r2SCAN+rVV10 run on HCl/anatase-TiO2(001) (coverage 10.9 nm⁻², clean starting surface), lateral cell area of 1.28 nm² (remark: a rebuilt layer, which a real surface needn't reach; from a provisional projection; the starting surface has a lower form) finished: average Cl–Ti ICOHP of added Cl bonded to 1 Ti = -4.13 eV, mean chlorine–titanium bond order (ICOBI) for added chlorine bound to 1 Ti = 0.87